First-principles data

## polar o-HfO2 with 6.25% of the cations replaced by Ce, Hf30Ce2O64 SQS (one configuration), (001) film strained biaxially by -2%, collective polarization reversal, anions crossing the cation planes, Pbcm-mediated
r²SCAN+rVV10 results
saddle-point volume per cation site: 32.47 Å3
calculated energy gap (at the transition state): 2.3 eV

## bare amorphous InGaZnO4 substrate, C atom (bonded to 3 H and C; 2.1 Å above the adsorbate-free surface's top heavy atom) of intact adsorbed InEt3, at a coverage of 0.86/nm²
r²SCAN on r²SCAN+rVV10 geometries results
remark: one small patch, and a learned potential made the glass; at best metastable, as a reacted form is lower
Bader effective charge of carbon in the ground state: 0.05 e
final-state Bader charge of C, including the core-hole charge: -1.08 e
screening electrons gained by the adsorbate with the core hole (Bader count, which overstates charge transfer): 0.11

## acetylacetone (enol) adsorbed on hydroxylated monoclinic HfO2(001), with 7.6 bridging OH per nm², coverage 0.95 per nm², reacted: split into C5H7O2 (on Hf) and H (on O), 1 O-H bond opened
HSE06-D3//r²SCAN+rVV10 results
remark: not checked against measurements; other products may be lower
reactive adsorption energy relative to the gas-phase molecule (negative = exothermic): -1.45 eV

## HZO in P2_1, Cu at the Hf position, ordered phase of the alloy
r²SCAN with HSE06 band edges results
remark: less sure for a partly filled d or f shell; the carriers may be the host's own; a charge may not be stable; the host's gap may be too narrow; this method missed its lab check
charge-state transition level (+3/+1) referenced to the VBM: 0.60 eV
charge-state transition level (+3/+1) under the CBM: 5.10 eV